Computed values

crystal; space group; method; mean atomic volume [Å³ per atom]
orthorhombic VGeO₄; Cmmm; PBE; 9.9
monoclinic In₂Ga₃P₂As₃; Cm; MACE-MPA-0 (machine-learned potential); 24.8